NO adsorbed on the Si/Ti termination of Ti5Si3(0001) by rev-vdW-DF2 (remark: the program warned about an electronic state) => ΔZPVE on adsorption 0.05 eV, adsorption-induced work function change at a coverage of one adsorbate per 1.44 nm² 0.10 eV, highest adsorbate normal-mode frequency (harmonic approximation) 1066 1/cm